Calculations on (CH3)2NNH2 adsorbed on the Rh(111) surface precovered with 3.0 × 10^14 CH2CHCH2/cm² (1.01 nm² cell) with rev-vdW-DF2 yield a shortest adsorbate-to-substrate N–Rh bond distance of 2.12 Å, a longest intra-adsorbate C-N bond length of 1.48 Å and an internal N-N bond length of the adsorbate of 1.48 Å.